Simulation summary

LDA gives Pb4Zr2TiSnO12 (space group I4mm, #107) (remark: doubtful: the cell and its end members may not have kept one structure) a Pb2ZrTiO6–Pb2ZrSnO6 mixing energy (P4mm endmembers as reference) of 0.225 meV atom⁻¹.